Simulation summary

HSE06+SOC predicts that FeSi-type RuSi has an intrinsic electron or hole concentration at 600 K of 1.8e+18 per cm³ and an intrinsic electron or hole concentration at 900 K of 2.5e+19 per cm³.
r²SCAN+SOC gives Ag1 S3 Sc1 Sr1 in #11 (remark: The undoped crystal's own electrons and holes change the coefficient by 10 μV/K or more up to 10¹⁸ per cm³ at 900 K, and the second set's often at heavier doping and lower temperature too. Those values hang on the gap, and on giving electrons and holes the same relaxation time. r2SCAN usually makes a gap too narrow. HSE06 gives these bands a gap of 1.61 eV) an intrinsic electron or hole concentration at 600 K of 5.3e+15 per cm³ and an intrinsic electron or hole concentration at 900 K of 2.5e+17 per cm³.
HSE06+SOC predicts that Mo1 Te2 in #187 has an intrinsic electron or hole concentration at 600 K of 2.2e+15 per cm³ and an intrinsic electron or hole concentration at 900 K of 2.2e+17 per cm³.
r²SCAN+SOC gives pyrite-type PdSb<sub>2</sub> (remark: The undoped crystal's own electrons and holes change the coefficient by 10 μV/K or more up to 10²¹ per cm³ at 300 K, up to 10²¹ at 600 K and up to 10²¹ at 900 K, and the second set's often at heavier doping and lower temperature too. Those values hang on the overlap, and on giving electrons and holes the same relaxation time. HSE06 gives these bands no gap) an intrinsic electron or hole concentration at room temperature of 7.8e+20 per cm³, an intrinsic electron or hole concentration at 600 K of 8.6e+20 per cm³ and an intrinsic electron or hole concentration at 900 K of 9.9e+20 per cm³.
HSE06 hybrid DFT gives PrAgPb in P63mc an intrinsic electron or hole concentration at room temperature of 2.4e+20 per cm³, an intrinsic electron or hole concentration at 600 K of 2.6e+20 per cm³ and an intrinsic electron or hole concentration at 900 K of 3.1e+20 per cm³.
HSE06+SOC gives AlB2-type ZrB<sub>2</sub> an intrinsic electron or hole concentration at room temperature of 1.3e+21 per cm³, an intrinsic electron or hole concentration at 600 K of 1.4e+21 per cm³ and an intrinsic electron or hole concentration at 900 K of 1.4e+21 per cm³.
HSE06+SOC predicts that Br10 Pd1 Y6 in #2 has an intrinsic electron or hole concentration at 600 K of 1.1e+17 per cm³ and an intrinsic electron or hole concentration at 900 K of 2.7e+18 per cm³.
HSE06+SOC predicts that Bi2 O2 S3 Sr2 in #12 has an intrinsic electron or hole concentration at 900 K of 4.4e+15 per cm³.